Calculated properties

the gas-phase dissociative electron attachment e⁻ + Si(SH)3 → Si(SH)2⁻ + SH was studied in ωB97M-V//ωB97X-D3(BJ) (remark: not checked against measurements), where its thermochemical threshold at 0 K equals 1.19 eV.
An indium-for-titanium substitution (In$_\text{Ti}$) in TiSi$_{2}$ (Fddd) was studied in DFT-r2SCAN, where its net Bader charge of indium equals 0.35 e, its μ(In) equals 0.0 Bohr magnetons, its relaxation volume equals 10.8 Å^3, its minimum In-Si distance equals 2.73 angstrom and its minimum In-Ti distance equals 3.19 angstrom.
an unsupported 2-cation-layer ZrO$_{2}$ (101) slab cleaved from the tetragonal P42/nmc phase (indexed on a 3.6 × 3.6 × 5.2 Å cell, bare) was studied in HSE06 on r2SCAN+rVV10 geometries (remark: not checked against measurements), where its surface formation energy (mean of both faces) equals 1.10 J/m^2, its relative energy ΔE referenced to monoclinic P21/c bulk equals 879.7 meV per cation, its relative energy of the parent bulk polymorph, referenced to bulk monoclinic P21/c equals 95.3 meV per cation and its absolute vacuum-level difference between the two surfaces equals 0.00 eV.
An O atom (bonded to 1 In, 1 Ga and 1 Zn; 3.68 Å from the defect) at interstitial H (charge -1; as a hydroxyl; nearest metals Zn at 2.4 Å, Zn at 2.6 Å, In at 2.8 Å, Zn at 3.2 Å and In at 3.3 Å) in underdense amorphous InGaZnO$_{4}$ of density 5.53 g/cm³ was studied in LAK on r2SCAN geometries (remark: such values missed their lab check; a learned potential made the glass; metals trap two of the electrons, and in HSE06 such forms are almost never as stable as charge +1; the sign means little, as η is near 1), where its electric quadrupole coupling constant C_Q of the O-17 nucleus equals -4.47 MHz.
The reaction [C2H2N3]* + Mo(CO)6 → [C2H2N3]Mo(CO)5* + CO at a full inhibitor layer of 1,2,4-triazole (bound by triazole + OH* → C2H2N3* + H2O; 3.4 per nm²) on amorphous SiO2 with 4.1 OH per nm² (1.45 nm² cell) was studied in optB88-vdW//r2SCAN+rVV10 (remark: not checked against measurements; one patch of a glass that a learned potential made; the slab has a lower form), where its reaction energy with the products still adsorbed, referenced to the separated reactants equals -0.17 eV and its reaction energy from the separated reactants to the separated products equals 0.08 eV.
An In atom (bonded to 6 O at 2.09 to 2.44 Å) in amorphous InGaZnO_x (In/Ga/Zn molar ratio 5/1/6) (defect-free, quenched sample 3) was studied in LAK on r2SCAN geometries (remark: such values missed their lab check, which had only other elements; a learned potential made the glass; the sign means little, as η is near 1), where its C_Q(¹¹⁵In) equals 265 MHz.
Within r2SCAN+rVV10, polar orthorhombic (Pca21) ZrO2 with Gd on 6.25% of the cation sites and compensating vacancies on 1.56% of the O sites ((001) film at +3% biaxial strain, one quasi-random Zr30Gd2O63 cell) (remark: not checked against measurements) is found to have a mean static relative permittivity at constant strain of 30.2, a through-thickness static dielectric constant at fixed strain of 33.7, a mean optical dielectric constant of 4.96, a κ along the long axis a (static, fixed strain) of 22.6, a clamped static relative permittivity along b of 34.4 and a clamped static relative permittivity along the polar axis c of 33.7.
Within r2SCAN with HSE06 band edges, a lithium-for-silicon substitution (Li$_\text{Si}$) in ordered Ge$_{0.25}$Si$_{0.75}$ (P$\bar{4}$m2) (an ordered alloy, on the 2g site with 2 Si + 2 Ge neighbours at a mean 2.38 Å) (remark: a charge may not be stable; such peaks were too low in GaN; this method missed its lab check on levels) is found to have a peak photon energy emitted if hole capture by the -1 charge state is radiative of 0.52 eV.
As solute atom at an P lattice site, coherent TB on (111), in BP (F$\bar{4}$3m) (a rotation twin, charge 0) was studied in HSE06 on r2SCAN geometries (VASP) (remark: not checked against measurements), where its E$_{seg}$ at the site nearest the fault plane, negative for binding equals -0.045 eV.
Within HSE06 on r2SCAN geometries (VASP), P on Si's site at the quadruple Shockley stacking fault (4,4) on (0001) in SiC (P63mc) (4H polytype, Zhdanov numbers counted towards the Si face, charge +1, relative to its cubic site in the bulk on the polar fault's lower-energy side) (remark: not checked against measurements; uncertain by about 0.01 eV from the potential step across the fault) is found to have a segregation energy E$_{seg}$ (negative if favourable) in locally hexagonal stacking, 0.9 Å from the fault centre on the anion-face side of 0.174 eV, an E$_{site}$ at d = 1.6 Å from the fault center (cation-face side, cubic layer) of 0.123 eV and an E$_{site}$ (cubic stacking, 3.5 Å from the fault midplane toward the anion face) of 0.099 eV.
Within r2SCAN+rVV10, zinc-doped TiO$_{2}$ anatase (1 Zn in place of titanium and 1 vacant oxygen site in 8 formula units) (lowest arrangement found, stress-free, space group Cm, the ideal anatase cell's axes a ≤ b) (remark: not checked against measurements; an anion lies between two sites, so this means little; includes local shifts around the defects) is found to have a mean polar displacement Δ_Ti along a of 0.000 angstrom, a mean polar off-centring of titanium along the b axis of 0.019 angstrom and an average polar shift of Ti in the c direction of 0.008 angstrom.
Within B2GP-PLYP-D3(BJ)//ωB97X-D3(BJ), gas-phase negative ion formation via e⁻ + TiH$_{3}$(SH) → TiH$_{2}$(SH)⁻ + H (remark: not checked against measurements) is found to have a thermochemical threshold at 0 K of 0.95 eV.
Rh on Ga's site in wurtzite GaN (P63mc) (net spin 0 μB at charge +2 and 1 μB at charge +1) was studied in DFT-HSE06 (remark: such energies were too low in their lab check), where its vertical emission energy for radiative electron capture at charge state +2 equals 1.70 eV, its vertical photoionization energy for electron emission from charge state +1 equals 2.93 eV, its vertical emission energy for recombination of a valence band hole with the defect in charge state +1 equals 0.28 eV and its vertical photoionization energy for hole emission from charge state +2 equals 1.51 eV.
NSi2H6⁻ formation from AlCl2(NSi2H6) by gas-phase DEA with loss of neutral AlCl2 was studied in B2GP-PLYP-D3(BJ)//ωB97X-D3(BJ) (remark: not checked against measurements), where its thermochemical threshold at 0 K equals 1.93 eV.
Within ωB97M-V//PBE0-D3(BJ), the gas-phase reaction HfCl4(thf) → HfCl4 + THF (thf: tetrahydrofuran) (remark: not checked against measurements) is found to have a bond dissociation enthalpy (BDE) at 298 K of 93.6 kJ mol⁻¹, a Gibbs energy change on reaction at 298 K and 1 bar of 46 kJ mol⁻¹, a Gibbs energy change on reaction at 500 K and 1 bar of 13 kJ mol⁻¹ and a Gibbs energy change on reaction at 700 K and 1 bar of -19 kJ mol⁻¹.
An O atom (neighbours Ga at 1.83 Å (which has 4 O), Ga at 1.90 Å (5 O), Ga at 1.98 Å (6 O); 2.98 Å from the defect) at an O vacancy holding two H (charge +1; as H2; the missing O was bonded to 3 Ga; nearest metals Ga at 2.2 Å, Ga at 2.2 Å, Ga at 2.5 Å, In at 3.5 Å and Ga at 3.7 Å) in indium gallium oxide (amorphous, 1 In per 5 Ga) was studied in DFT-r2SCAN (remark: not checked against measurements; a learned potential made the glass; it may ionize in a larger cell; this form is never the stable one in HSE06), where its A$_{iso}$(¹⁷O) equals -51.2 MHz, its ¹⁷O hyperfine principal value (smallest in magnitude) equals -45.5 MHz, its principal ¹⁷O HFCC (middle in magnitude) equals -45.6 MHz and its largest-magnitude principal value of the ¹⁷O hyperfine tensor equals -62.6 MHz.
Within DFT (LDA), monoclinic (P21/c) HfO2 with La on 9.38% of the cation sites and P on 9.38% of the cation sites (stress-free, one quasi-random Hf26La3P3O64 cell) (remark: not checked against measurements) is found to have a mean optical dielectric constant of 4.77.
Within rev-vdW-DF2, the (102) surface of Rh2Si (Pnma) (outer planes as cut: Rh/Rh/Rh/Rh at depths of 0.0/0.5/0.9/1.1 Å, axes: 5.5 × 3.9 × 7.4 Å) (remark: not checked against measurements) is found to have an electron work function of 4.94 eV.
Within transition-state theory on RPBE-D3(0) on r2SCAN+rVV10 geometries, atomic neon (one atom) on freestanding 1L 1H-WS$_{2}$ with one vacancy in the top S sublayer (remark: not checked against measurements; rough, by a factor of ten or more; no tunnelling) is found to have a log10 of the permeation rate per pore in s⁻¹ from the gas at 1 bar and 25 °C of -157.5 and a log10 of the permeation rate per pore in s⁻¹ from the gas at 1 bar and 400 °C of -66.5.
Within ωB97X-D3(BJ), the gas-phase insertion SiH2Cl2 + SiF2 → SiHCl2SiHF2 is found to have a Hirshfeld charge on the less positive Si at the reaction site in the product of 0.27 e and a Hirshfeld charge on the more positive Si at the reaction site in the product of 0.42 e.
the hydrolysis of the Si–Cl bond in SiH$_{2}$(SiH$_{3}$)–Cl (a cluster model of halogen-etched silicon) in aqueous solution (3 further explicit waters, in pure water, associative path) was studied in ωB97M-V/C-PCM//B3LYP-D4 (remark: this method missed its lab check; the change with temperature is unreliable; rough, as its top isn't a saddle), where its log10 of the Eyring rate constant per bond (s⁻¹) in pure water at 80 °C equals 8.1 and its log10 of the Eyring rate constant per bond (s⁻¹) in pure water at 160 °C equals 7.6.
Within r2SCAN ΔSCF on HSE06 geometries, an O atom (bonded to 1 Si at 1.63 Å and 1 Hf at 1.97 Å with an angle of 137°; bonded to the added Hf; 2.4 Å into the amorphous SiO2 from the interface) at interstitial Hf (charge +2; 1.0 Å into the amorphous SiO2 from the interface) in a stack of monoclinic HfO2(001) on amorphous SiO2 (remark: atoms' shifts narrowly missed their lab check; one small model of the interface; includes a wider rearrangement of the stack; atoms move off their sites; includes this model's interface dipole) is found to have an O 1s XPS chemical shift from the mean line inside the monoclinic HfO$_{2}$ layer of the defect-free stack of 1.10 eV.
Within optB88-vdW//rev-vdW-DF2, Al(N(CH$_{3}$)$_{2}$)(ads) on Al$_{3}$Sc(111) terminated by a mixed Al/Sc layer (remark: the same calculation in rev-vdW-DF2 missed its lab check) is found to have a formation energy (reference phases: Al(s), CH$_{4}$(g), NH$_{3}$(g), H$_{2}$(g)) of 0.99 eV.
An O atom (in O2Ru; bonded to Ru, and to Ru of the surface) of reacted RuO4 (split into O2Ru (on Ru) and 2 × O (on Ru)) on (0001) face of ruthenium with 25% of its hcp hollows filled by oxygen in a 2×2 superstructure (coverage 0.99 per nm²) was studied in r2SCAN ΔSCF on r2SCAN+rVV10 geometries (remark: not checked against measurements; other products may be lower), where its BE(O 1s) + Φ(adsorbate-free surface) − BE(O 1s, O bonded to Ru in RuO$_{4}$ gas) equals -4.30 eV, its O 1s XPS shift due to initial-state effects, relative to Ru-bound O in RuO$_{4}$ vapor, after adding the work function of the surface without adsorbate equals -0.91 eV and its screening term in ΔE$_{B}$(O 1s) relative to Ru-bound O in RuO$_{4}$(g), with the adsorbate-free work function φ added to the Fermi-referenced E$_{B}$ equals -3.39 eV.
Within HSE06+D3(BJ)//r2SCAN+rVV10, 6-atom Ag nucleus on H-terminated Si(111) (1 H per top Si) (lowest form found, unreacted with the surface) (remark: the same calculation in r2SCAN+rVV10 missed its lab check; a larger cell may hold a lower, longer shape; rests on an intact structure that is metastable against reacting with the surface) is found to have a cluster binding energy per atom vs. separated adatoms on the surface (positive = bound) of 1.14 eV, an E$_{b}$ = (E$_{slab}$ + n E$_{atom}$ − E$_{cluster}$/slab)/n of 1.68 eV and a reaction energy for dissociation into adsorbed fragments of 4 and 2 atoms of 1.92 eV.
CaLi$_{2}$ (Fd$\bar{3}$m) (r2SCAN structure) was studied in DFT-PBEsol, where its G/A (ballistic) across (001) equals 0.670 ×10¹⁵ S/m², its G/A (ballistic) across (110) equals 0.675 ×10¹⁵ S/m² and its G/A (ballistic) across (111) equals 0.657 ×10¹⁵ S/m².
A carbon–carbon defect pair (C$_\text{O}$–C$_\text{O}$) in cubic In$_{2}$O$_{3}$ (charge +4, C1 symmetry, local vibrational mode: the 3rd highest of 6 found about its light atoms) was studied in DFT-r2SCAN (remark: its lab check passed, but had no case like this; further local modes may be missing), where its harmonic vibrational frequency shift on substituting ¹³C for both ¹²C atoms of the defect equals -12.7 cm⁻¹.
wurtzite AlN alloyed with Sc at 16.7% of the cation sites ((0001) film at +2% biaxial strain, one quasi-random Al40Sc8N48 cell) was studied in DFT (LDA) (remark: not checked against measurements), where its static dielectric constant perpendicular to c at fixed strain equals 9.25 and its static dielectric tensor component ε$_{33}$ at fixed strain equals 12.64.
Within r2SCAN+rVV10//rev-vdW-DF2, the reaction CH* → C* + H* on Si-terminated Mo$_{3}$Si(110) (remark: not checked against measurements) is found to have a ΔE$_{r}$ (each adsorbed species calculated separately) of 1.06 eV.
Within transition-state theory on rev-vdW-DF2//r2SCAN+rVV10, the reaction O-H* + Hf(NEtMe)4 → O-Hf(NEtMe)3* + HNEtMe (Hf(NEtMe)4 = tetrakis(ethylmethylamido)hafnium) at a full inhibitor layer of acetylacetone (enol) (bound by Hacac + OH* → C5H7O2* + H2O; 3.3 per nm²) on amorphous HfO$_{2}$ surface with an OH density of 6.7 nm⁻² (1.19 nm² cell, gas at 10 Pa) (remark: not checked against measurements; a surface atom is drawn up, over an unknown barrier; an unconfirmed saddle; one patch of a glass that a learned potential made; with estimated vibrations) is found to have a log10 k$_{r}$ (reverse reaction, k$_{r}$ in s⁻¹) at 250 °C of 5.8 and a log10 of the reactive sticking probability at 250 °C of -24.8.
Within LAK with a full core hole on r2SCAN geometries, an O atom (neighbours Zn at 2.02 Å (which has 4 O), In at 2.04 Å (5 O), Zn at 2.11 Å (5 O), In at 2.12 Å (6 O)) in amorphous In-Ga-Zn oxide (In:Ga:Zn = 4:2:3) (defect-free, quenched sample 1, 1 eV broadening, energy scale calibrated to ZnO's measured peak) (remark: such values missed their lab check; a learned potential made the glass) is found to have a X-ray absorption onset E$_{onset}$ at the O K edge (0.25 Mb criterion) of 531.46 eV, an O K-edge XAS intensity-weighted average energy (IWAE, 528–548 eV) of 538.70 eV, an O K-edge XANES peak energy (peak 1 of 5) of 533.4 eV, an O K-edge absorption peak energy (2nd of 5 peaks) of 535.7 eV, an O K-edge XANES peak position (peak 3 of 5) of 538.6 eV and an E$_{peak}$ (O K-edge XAS, peak 4 of 5) of 540.3 eV.
N replacing O near the amorphous SiO$_{2}$/amorphous InGaZnO$_{4}$ interface (structural model 2) (6.4 Å into the amorphous InGaZnO4 from interface 1) was studied in HISS (remark: one site in one model; includes a wider rearrangement of the stack; an unsure charge correction; the same calculation in HSE06 missed its lab check), where its defect level (+4/-1) above E$_{V}$ of a-InGaZnO$_{4}$ equals 2.19 eV.